Calculated properties

Task: estimate the ωB97M-V//ωB97X-D3(BJ) result for gaseous RuBr4⁻ (quartet, anion of: ruthenium tetrabromide) (remark: a ground state's spin is unsure).
Answer: sextet–quartet electronic energy gap, E(sextet) − E(quartet) 0.06 eV and ΔE_elec (doublet − quartet) 0.24 eV

Q: What does ωB97X-D3(BJ) give for gaseous ZrCl2(NEt2)⁺ (singlet, rearranged, cation of: dichloro(diethylamido)zirconium)?
A: The Hirshfeld charge on Zr is 0.82 e and the per-atom Cl Hirshfeld charge is -0.11 e.

Q: What does r²SCAN give for an O atom (bonded to 1 In, 1 Ga and 1 Zn; 3.09 Å from the defect) at an O vacancy (charge +2; the missing O was bonded to 1 In and 2 Ga; nearest metals In at 2.3 Å, Ga at 2.5 Å, Zn at 2.9 Å, Ga at 3.1 Å and Ga at 3.5 Å) in InGaZnO4 (amorphous, low density, 5.53 g/cm³) (remark: not checked against measurements; a learned potential made the glass; without the cell's charged background, about 0.2 eV higher per unit of positive charge; with the core hole its sign may differ)?
A: The O 1s BE shift (initial state only) vs. mean O BE of the defect-free film is -0.15 eV and the initial-state O 1s core-level binding energy shift relative to the same atom in the defect-free structure is 0.15 eV.

Task: estimate the transition-state theory on r2SCAN+rVV10 result for the reaction OH* + FC6H4NH2 → C6H5FN* + H2O on amorphous SiO2 with a methylated surface, used as a model of SiOCH, having 2.8 Si-CH3 and 1.4 OH per square nanometer (1.45 nm² supercell, gas pressure 10 Pa) (remark: this method missed its lab check on sticking probabilities; one patch of a glass that a learned potential made; the slab may have a lower form; with estimated vibrations).
Answer: E_a(from adsorbed state, 250 °C) in the Arrhenius rate law 1.70 eV, log10 of the pre-exponential factor for the reaction from the adsorbed state in s⁻¹ at 250 °C 12.0, base-10 logarithm of the unimolecular rate constant from the adsorbed state in s⁻¹ at 250 °C -4.5, log10 of the reverse rate constant in s⁻¹ at 250 °C 2.7 and log10 of the fraction of impinging molecules that react at 250 °C -14.2

Task: estimate the scalar-relativistic ωB97M-V result for the N–Br pair (neutral atoms, isolated) (lowest-lying state found, measured from the free-atom dissociation limit) (remark: not checked against measurements).
Answer: E_int at R = 1.5 Å -0.927 eV and E_int at R = 1.6 Å -1.871 eV

Q: What does RPBE give for substitutional P on W sites at the (112)[1-10] symmetric tilt grain boundary of C11b-WSi2 (A = 0.82 nm² per solute) (remark: not checked against measurements; the solute relaxes over 1 Å off that site)?
A: The segregation energy at the most stable site, relative to a substitutional site in bulk WSi2 (negative = favorable segregation) is -2.16 eV.

Q: What does r²SCAN give for an O vacancy near the interface of amorphous HfO2 on amorphous In3GaZn2O8 (5.5 Å into the amorphous HfO2 from interface 1, at a site bonded to 4 Hf, Fermi level at the VBM of amorphous In3GaZn2O8, against O2 molecules) (remark: one site in one model; a nearby site is lower; a lower state of another sort isn't counted; a lower structure may be missing; not checked against measurements)?
A: The defect formation energy in charge state +2 is 1.57 eV.

Q: What does r2SCAN+rVV10 give for o-HfO2 (Pbcn) (epitaxially strained to the (011) plane of the polar phase at +1% biaxial strain, in its own lowest-energy orientation) (remark: not checked against measurements)?
A: The relative energy (polar Pca2_1 film = 0) is 126.5 meV per formula unit.

Task: estimate the PBEsol (partly with r2SCAN force constants) + T-matrix and Boltzmann transport result for cadmium substituting for zinc in ZnO (charge state 0, defect concentration 1×10²⁰ cm⁻³, orientational average) (remark: the same calculation in r2SCAN missed its lab check).
Answer: suppression of the phonon thermal conductivity at 300 K 29 % and 1/κ_defective − 1/κ_pristine at 300 K 8.7 m K/kW

Q: What does r2SCAN+rVV10 give for wurtzite GaN co-doped with Ca (8.33% of cation sites) and Zr (8.33% of cation sites) ((0001) layer biaxially strained by -2%, one Ga40Ca4Zr4N48 quasirandom cell, no configurational averaging) (remark: not checked against measurements)?
A: The static relative permittivity ε_r normal to c at constant strain is 10.17 and the clamped static relative permittivity along the c axis is 12.17.

Q: What does ωB97M-V without VV10//ωB97X-D3(BJ) give for gaseous IrF2(OH) (name: difluoro(hydroxo)iridium)?
A: The total dipole moment is 1.31 D.

Task: estimate the r2SCAN+rVV10//rev-vdW-DF2 result for H* + BCl* → B* + HCl* on Ni(111) (remark: not checked against measurements).
Answer: reaction energy relative to isolated adsorbed species, without coadsorbate interactions 2.17 eV

Task: estimate the r2SCAN+rVV10 result for a single Ru adatom on Mo(110) under 3% of biaxial compression (remark: this method missed its lab check on metal adatoms).
Answer: adatom adsorption energy, E_ads = E(slab+atom) − E(slab) − E(atom) -6.168 eV

Task: estimate the HSE06 on r2SCAN geometries result for an In atom (bonded to 5 O; 3.73 Å from the defect) at interstitial H (charge -1; as H on metal; nearest metals Zn at 1.6 Å, In at 2.1 Å, In at 2.3 Å, Zn at 2.6 Å and Zn at 3.1 Å) in amorphous oxide of In and Zn in the atomic ratio 1:1 (remark: such values missed their lab check, which had only other elements; a learned potential made the glass; usually not the lowest form at this charge; includes a lasting rearrangement of the glass).
Answer: quadrupole coupling constant C_Q of ¹¹⁵In 228 MHz

Task: estimate the PBE0-D3(BJ)//ωB97X-D3(BJ) result for gaseous Ru(PhEt)(cod) (name: (1,5-cyclooctadiene)(ethylbenzene)ruthenium) (remark: not checked against measurements; the ion is at best metastable).
Answer: vertical detachment energy (VDE) of the anion 0.31 eV

Task: estimate the HISS result for V_O–H complex near the a-HfO2/a-In2O3 interface (1.3 Å into the a-In2O3 from interface 1) (remark: one site in one model; shallow levels aren't counted; the passivant doesn't stay bonded at the defect; its depth differs with its charge).
Answer: most stable charge state over the full E_F range of the a-In2O3 bandgap 3 e

Q: What does r²SCAN give for an O atom (neighbours Zn at 1.92 Å (which has 4 O), Zn at 1.94 Å (4 O), Zn at 1.96 Å (4 O), In at 2.17 Å (6 O); 2.98 Å from the defect) at an O vacancy (charge 0; the missing O was bonded to 2 In and 2 Zn; nearest metals In at 1.7 Å, Zn at 2.1 Å, In at 2.2 Å, Zn at 2.6 Å and Ga at 3.2 Å) in amorphous mixed oxide of indium, gallium and zinc in the atomic proportions 3:1:1 (remark: not checked against measurements; a learned potential made the glass; with the core hole its sign may differ)?
A: The O 1s BE shift (initial state only) vs. mean O BE of the defect-free film is 0.21 eV and the initial-state O 1s core-level binding energy shift relative to the same atom in the defect-free structure is 0.32 eV.

Q: What does r2SCAN with semicore states give for an O atom (bonded to 1 Ga and 3 Zn at 1.89 to 2.05 Å) in amorphous mixed oxide of indium, gallium and zinc in the atomic proportions 1:3:6 (sample 2, generated by quenching, no defect introduced) (remark: such values missed their lab check; a learned potential made the glass)?
A: The C_Q (e²qQ/h) of ¹⁷O is -1.88 MHz.

Q: What does r2SCAN+rVV10 give for the reaction Si2H6(g) + Cl* → SiH3* + SiH3Cl(g) (exchange with a surface group; the two bonds swap partners) at a surface Si atom on Cl-covered Si(111) (1.15 nm² cell)?
A: The Δμ_⊥ per cell after the step vs. the surface before it (positive outward, any gas product removed) is 0.12 e Å.

Q: What does PBEsol (partly with r2SCAN force constants) + T-matrix and Boltzmann transport give for Li on C's site in 4H-SiC [P63mc] (4H polytype, quasi-cubic (k) C site, charge +3, Li relaxed off the site, like an interstitial beside a vacancy, no free-carrier scattering, 1e20 defects/cm³) (remark: the same calculation in r2SCAN missed its lab check on dopants that give free carriers; from a small supercell, whose images affect the defect strongly)?
A: The mean rate of pure mass-difference scattering of phonons by defects at 2 THz is 0.0026 ns⁻¹, the mean rate of pure mass-difference scattering of phonons by defects at 3 THz is 0.013 ns⁻¹, the mean rate of pure mass-difference scattering of phonons by defects at 4 THz is 0.042 ns⁻¹, the mean rate of pure mass-difference scattering of phonons by defects at 6 THz is 0.23 ns⁻¹, the mean rate of pure mass-difference scattering of phonons by defects at 8 THz is 0.92 ns⁻¹ and the mean rate of pure mass-difference scattering of phonons by defects at 12 THz is 1.3 ns⁻¹.

Q: What does PBEsol on r2SCAN geometries give for the I1 stacking fault on (0001) in InP [P63mc]?
A: The −eΔφ across the fault, going toward the cation face (φ = electrostatic potential) is -0.012 eV.

Q: What does HISS give for O vacancy in the vicinity of the a-InGaZnO4/a-Al2O3 interface (0.7 Å from interface 2 in a-InGaZnO4, coordinated by 1 Al, 1 Ga and 1 In, E_F at the a-InGaZnO4 VBM, chemical potential referenced to O2 molecules) (remark: one site in one model; not converged with the cell's size; a lower structure may be missing; not checked against measurements)?
A: The defect formation energy in charge state +2 is -2.14 eV.

Q: What does rev-vdW-DF2 give for inward C diffusion at Ru(10-10) (1.4 C nm⁻², initial state: lowest-energy site ≤ 2.15 Å deep, final state: lowest-energy site 2.15–4.3 Å deep)?
A: The effective barrier for the overall process, ZPE not included is 2.14 eV, the shift in activation energy due to zero-point vibrations is 0 eV and the kinetic prefactor (300 °C) is 5.5e+12 s⁻¹.

Task: estimate the r2SCAN+rVV10//rev-vdW-DF2 result for the bond scission of adsorbed CH2CH(C)O that gives CHCH(C)O* and H* on rhodium (211) (remark: not checked against measurements; the slab's lower magnetic state isn't used).
Answer: reaction energy relative to isolated adsorbed species, without coadsorbate interactions 0.17 eV